r2SCAN+rVV10 predicts that PtFr$_{2}$S$_{2}$ (space group Immm) has a mean Bader basin volume (Fr) of 36.7 Å³, a mean Bader basin volume (Pt) of 23.4 Å³ and a mean Bader basin volume (S) of 25.8 Å³.
r2SCAN+rVV10 predicts that SbSiSe3 (space group R-3) has a bulk over shear modulus of 1.96, a longitudinal sound speed of 3.17 km/s, a transverse sound speed of 1.75 km/s, a mean sound speed of 1.95 km/s, a Debye temperature of 195 K and a minimum lattice thermal conductivity of 0.42 W/(m K).